Mn$_6$Al$_{11}$Tl (C2/m), dopants close together | r²SCAN (remark: not the ground state) | d$_{min}$(Tl–Tl) 2.840 Å